Computed values

r²SCAN molecular dynamics gives one impact of a neutral 25 eV Ar atom on single layer of WSe2 (normal incidence, on a line 1.12 Å from Se at the top and 1.16 Å from W 1.7 Å below the top, slab at 0 K, depth measured down from the highest host atom, negative above it) (remark: one trajectory, not a mean) a slab kinetic energy at 1.2 fs of 0.00 eV, a slab kinetic energy at 7.1 fs of 0.00 eV, a slab kinetic energy at 13 fs of 0.00 eV, a slab kinetic energy at 19.2 fs of 0.11 eV, a slab kinetic energy at 26.4 fs of 1.70 eV and a slab kinetic energy at 39.6 fs of 7.13 eV.